Computed values

Crystal, Space group, System, Theory, Remark, Principal ²⁷Al hyperfine value (smallest in size) [MHz], Principal ²⁷Al hyperfine value (middle in size) [MHz], Principal ²⁷Al hyperfine value (largest in size) [MHz]
AlN, -, "v_N–Hf_Al, charge -1, spin 1/2, about C1 symmetry, nucleus: Al with 4 N at 1.87 to 1.90 Å, 5.3 Å from the atom with the most spin", HSE06 hybrid DFT, the isotropic part lacks core polarization, 26.7, 26.8, 32.1
alpha-Al2O3, #167, "Zr_Al–Si_Al, charge +1, spin 1/2, about C1 symmetry, nucleus: Al with 6 O at 1.84 to 1.98 Å, 3.66 Å from the atom with the most spin", HSE06 hybrid DFT, this charge is never the stable one; the isotropic part lacks core polarization, 9.96, 10.1, 12.3